Simulation summary

clean (111) surface of copper, surface Cu atom (bonded to 9 Cu, and to Ge of the adsorbate; 0.1 Å below the adsorbate-free surface's top heavy atom) beside reacted GeBr4 (split into Br2Ge (on Cu) and 2 × Br (on Cu)), 1.14 nm⁻² coverage by r²SCAN ΔSCF on r²SCAN+rVV10 geometries (remark: its lab check passed, but had no case like this; other products may be lower) -> binding energy of the Cu 2p3/2 photoemission line (zero at the Fermi level, calibrated using one measured line) 933.12 eV, binding energy offset of the copper 2p3/2 photoemission peak from the substrate's own peak 0.32 eV, Cu 2p3/2 core-level shift excluding final-state screening, relative to the same line of the substrate 0.42 eV, final-state component of the Cu 2p3/2 CLS (referenced to the substrate line) -0.10 eV